When orthorhombic GeSnO2 (Cmc21, No. 36) is calculated with DFT-LDA, the formation energy from the elements is -1.39 eV per atom.
When tetragonal InLiZnS2 (I-4m2, No. 119) is calculated with GGA-PBEsol, the formation energy from the elements is -0.71 eV per atom.